Computed values

- LaNi4Ga (space group Cmmm): DFT (r2SCAN) calculated E_gap 0.00 eV
- InAl2As2Bi (space group P3m1), on the lattice of InAl2As2Sb: hybrid DFT (HSE06) calculated E_gap 0.40 eV
- Ag2Ga2S3Se (space group R3m): HSE06+D3(BJ) calculated E_gap 0.00 eV
- Ba2SrMg2As4 (space group C2/m): hybrid DFT (HSE06) calculated E_gap 0.50 eV